Calculated properties

monoclinic MgSiO3 (magnesium metasilicate) in P2_1/m | AFQMC | cohesive energy 5.960 eV per atom
monoclinic TlBr2I in C2/m | AFQMC | cohesive energy 2.184 eV per atom
orthorhombic PbSnS2 in Amm2 | AFQMC | cohesive energy 3.720 eV per atom
rhombohedral KHF2 (potassium hydrogen difluoride) in R-3m | AFQMC | cohesive energy 3.656 eV per atom
tetragonal CsCaH2F in P4/mmm | AFQMC | cohesive energy 3.226 eV per atom
orthorhombic RbHO in Cmc2_1 | AFQMC | cohesive energy 3.417 eV per atom
monoclinic CaOF in C2/m | AFQMC | cohesive energy 4.987 eV per atom
tetragonal BaMgO2 in P4/nmm | AFQMC | cohesive energy 5.085 eV per atom
orthorhombic AlB2As3 in Imm2 | AFQMC | cohesive energy 4.222 eV per atom
hexagonal BaHSCl in P6_3mc | AFQMC | cohesive energy 3.904 eV per atom
tetragonal AsGaO2S in P4mm | AFQMC | cohesive energy 3.940 eV per atom
Al2S3 in Imm2 | AFQMC | cohesive energy 4.539 eV per atom; vs experiment: Al2S3 (P61): cohesive energy 4.59 eV per atom (heats of formation)
orthorhombic Ga2BAs3 in Imm2 | AFQMC | cohesive energy 3.690 eV per atom
rhombohedral ordered Cs0.5K0.5Cl0.5I0.5 in R3m | AFQMC | cohesive energy 3.066 eV per atom
orthorhombic BaHN in Cmcm | AFQMC | cohesive energy 3.735 eV per atom
cubic ordered Rb0.5K0.5Br in Fm-3m | AFQMC | cohesive energy 3.085 eV per atom
LiGeP in R3m | AFQMC | cohesive energy 3.402 eV per atom
rhombohedral AuCN (gold cyanide) in R3m | AFQMC | cohesive energy 4.865 eV per atom
NaCaAsO4 in I-4 | AFQMC | cohesive energy 4.576 eV per atom
rhombohedral SnS2 (tin(IV) sulfide) in R-3m | AFQMC | cohesive energy 3.650 eV per atom; vs experiment: SnS2 (P-3m1): cohesive energy 3.49 eV per atom (heats of formation)
PNO in Cc | AFQMC | cohesive energy 4.927 eV per atom
cubic RbMgCl3 (rubidium magnesium chloride) in Pm-3m | AFQMC | cohesive energy 3.591 eV per atom
tetragonal Cs2AuH5 in I4mm | AFQMC | cohesive energy 2.257 eV per atom
tetragonal CsKNaH2F in I4mm | AFQMC | cohesive energy 2.492 eV per atom
CdHgS2 in P3m1, 1 + 1 superlattice | AFQMC | cohesive energy 2.438 eV per atom
tetragonal Li2InBS4 in I-4 | AFQMC | cohesive energy 4.029 eV per atom
trigonal BTe in P-3m1 | AFQMC | cohesive energy 4.077 eV per atom
triclinic ordered AlTeCl0.5I0.5 in P1 | AFQMC | cohesive energy 3.338 eV per atom
orthorhombic digallium triselenide | AFQMC | cohesive energy 3.452 eV per atom; vs experiment: Ga2Se3 (phase not stated): cohesive energy 3.37 eV per atom (heats of formation)
MgC2 in C2/m | AFQMC | cohesive energy 5.261 eV per atom
trigonal PbClI in P3m1 | AFQMC | cohesive energy 3.000 eV per atom
zinc-blende cadmium selenide | AFQMC | cohesive energy 2.591 eV per atom; vs experiment: CdSe (P63mc): cohesive energy 484 kJ/mol (heats of formation)